Calculated properties

Task: estimate the r²SCAN + SOC result for electrons in Mg2ZnCrN4 [I-42m] (remark: The undoped crystal's own electrons and holes change the coefficient by 10 μV/K or more up to 10¹⁸ per cm³ at 900 K, and the second set's often at heavier doping and lower temperature too. Those values hang on the gap, and on giving electrons and holes the same relaxation time. r2SCAN usually makes a gap too narrow. HSE06 gives these bands a gap of 1.91 eV).
Answer: thermoelectric power at 600 K and a carrier density of 1e+18 cm⁻³ -617 μV/K, thermoelectric power at 600 K and a carrier density of 1e+19 cm⁻³ -419 μV/K, thermoelectric power at 600 K and a carrier density of 1e+20 cm⁻³ -230 μV/K and thermoelectric power at 600 K and a carrier density of 1e+21 cm⁻³ -84 μV/K

Q: What does DFT (r2SCAN) give for orthorhombic LaS₂ (remark: without LO-TO splitting)?
A: The highest Γ-point phonon frequency is 444 cm⁻¹.

Task: estimate the DFT (r2SCAN) result for InCu₂Ce [Fm3̄m].
Answer: average second-order on-site IFC of Ce atoms 136 N/m, average second-order on-site IFC of Cu atoms 39 N/m and average second-order on-site IFC of In atoms 81 N/m

Task: estimate the r²SCAN+rVV10 result for W2Te3Se [Pm].
Answer: average phonon frequency 148 cm⁻¹, Debye temperature from the first moment of the phonon density of states 283 K, largest frequency gap in the phonon band structure 17 cm⁻¹, vibrational zero-point energy 27.5 meV atom⁻¹ and constant-volume specific heat (Cv, 298 K) 0.172 J/(g K)